We ran r2SCAN ΔSCF on r2SCAN+rVV10 geometries on an Al atom (bonded to O and 2 C, and to O of the surface) of intact adsorbed AlMe2(OiPr) on hydroxylated α-Al2O3(0001), with 15.3 bridging OH per nm² (coverage 0.73 per nm²) (remark: not checked against measurements) and found that its ΔBE(Al 2p3/2) vs. Al bonded to O and 2 C in AlMe2(OiPr) gas is -2.22 eV, its initial-state part of the Al 2p3/2 shift (relative to Al bonded to O and 2 C in gaseous AlMe2(OiPr)) is -1.24 eV and its final-state (screening) part of the Al 2p3/2 shift (relative to Al bonded to O and 2 C in gaseous AlMe2(OiPr)) is -0.98 eV.

We ran PBEsol ΔSCF on r2SCAN+rVV10 geometries on a surface Al atom (bonded to 6 Ru and 4 Al, and to As of the adsorbate; level with the adsorbate-free surface's top heavy atom) beside reacted AsH3 (split into AsH (on Al and Ru) and 2 × H (on Ru)) on bare RuAl(110) (coverage 1.00 per nm²) (remark: its lab check passed, but had no case like this; other products may be lower) and found that its Al 2p3/2 core-level shift with respect to the substrate line is 0.42 eV.